Within DFT (PBE), Sc2InN3 in Immm (6 GPa) is found to have a volume of 11.7 Å³ per atom.